DFT results

Crystal; System; Functional; Remark; ⁵⁷Fe isotropic HFC constant [MHz]; ⁵⁷Fe dipolar hyperfine parameter A_dip (A∥ = A_iso + 2A_dip) [MHz]
diamond cubic Si; Au_Si-Fe_i associate, charge 0, spin 3/2, about Cs symmetry, nucleus: Fe with 9 Si at 2.40 to 2.91 Å and 1 Au at 2.56 Å, part of the defect and with the most spin; HSE06; "transition-metal guests' couplings missed their lab check; the orbital term is left out, and may be large"; -8.61; 2.78